First-principles data

Crystal, Case, Theory, Remark, ²⁹Si A-tensor principal component of least magnitude [MHz], Median-magnitude eigenvalue of A(²⁹Si) [MHz], Silicon-29 hyperfine interaction along the principal axis of strongest coupling [MHz]
diamond cubic Si, "niobium interstitial (Nb_{i}), charge +2, spin 3/2, about Td symmetry, nucleus: Si with 4 Si at 2.36 Å, 9.73 Å from the atom with the most spin, mean of 12 alike", HSE06, sensitive to the k-mesh; the isotropic part lacks core polarization, -0.59, -0.60, -0.92